Calculated properties

## Mg4ZnCdO6 (space group Cm)
WC results
remark: doubtful: it includes the strain energy of another functional's geometry
enthalpy of mixing ΔH_mix from the P31m end members Mg5ZnO6 and ZnCd5O6: 0.552 meV atom⁻¹